tetragonal AgHgCdAlS4 (#82), carriers: electrons | PBEsol, with HSE06's band energies | electron mobility from full matrix elements, along the best axis: 290 cm²/(V s) | electron mobility in the basal plane, where the crystal is tetragonal, trigonal or hexagonal: 270 cm²/(V s) | electron mobility along c, where the crystal is tetragonal, trigonal or hexagonal: 290 cm²/(V s) | weighted electron mobility, the mobility times the density-of-states mass to the power 3/2: 24 cm²/(V s) | momentum relaxation time of electrons: 33 fs | size of the Seebeck coefficient with 10¹⁸ electrons per cm³, by that model: 260 μV/K
cubic GaZr4Se8 (#216) | r2SCAN+rVV10 | volume: 24.3 Å³ per atom